First-principles data

Compound & System & Method & Remark & Migration energy barrier to a distance of 10 Å, referenced to the lowest site [eV] \\
\hline
isolated Cu atom dissolved in compacted a-SiO2 & charge: +1, configurational average over supercells & DD-PBE0 on r2SCAN geometries & not checked against measurements; the glass is a bond-switching model & 0.57 \\
an extra Rb atom in fluorosilicate glass (SiOF) with 7% F & charge +1, mean over cells & PBEsol on r2SCAN geometries & not checked against measurements; the glass is a bond-switching model & 1.13 \\
additional Na atom in organosilicate glass (SiCOH) with a 25% fraction of CH2 bridging groups & charge: 0, configurational average over supercells & DD-PBE0 on r2SCAN geometries & not checked against measurements; the glass is a bond-switching model; charge or spin leaves the guest in some cells; an electronic state is unsure & 0.59 \\
copper interstitial in amorphous SrTiO3 & charge: +1, configurational average over supercells & HSE06 on r2SCAN geometries & not checked against measurements; a learned potential made the glass & 1.41 \\
an extra Mo atom in organosilicate glass (SiCOH) with one methyl group to each Si & charge +1, mean over cells & r2SCAN+rVV10 on r2SCAN geometries & not checked against measurements; the glass is a bond-switching model; a saddle is unconfirmed & 1.44 \\
an extra Ru atom in amorphous Al3O3N & charge +1, mean over cells & r2SCAN+rVV10 on r2SCAN geometries & not checked against measurements; a learned potential made the glass; an electronic state is unsure & 2.74 \\
a-SiOₓ, x = 1.5, with a single Li interstitial & charge: +1, configurational average over supercells & r2SCAN+rVV10 on r2SCAN geometries & not checked against measurements; the glass is a bond-switching model & 0.59 \\
sodium interstitial in amorphous ZnSnO3 & charge: +1, configurational average over supercells & HSE06 on r2SCAN geometries & not checked against measurements; a learned potential made the glass & 1.95 \\
lithium interstitial in amorphous Nb2O5 & charge: +1, configurational average over supercells & r2SCAN+rVV10 on r2SCAN geometries & not checked against measurements; a learned potential made the glass & 0.83 \\
sodium interstitial in amorphous Nb2O5 & charge: +1, configurational average over supercells & DD-PBE0 on r2SCAN geometries & not checked against measurements; a learned potential made the glass & 1.36 \\
copper interstitial in amorphous TiSi2O6 & charge: +1, configurational average over supercells & r2SCAN & not checked against measurements; a learned potential made the glass & 0.89 \\
interstitial Cu in amorphous SiBCN containing 8% H & charge: +1, configurational average over supercells & HSE06 on r2SCAN geometries & not checked against measurements; the glass is a bond-switching model; the guest binds to a flaw of the glass in some cells; may be too low, as a lower state was found & 1.69 \\